We ran HSE06 on HfTiZr2O2 (Pm) (Pm order with 62% unlike pairs) and found that its calculated bandgap is 0.0 eV.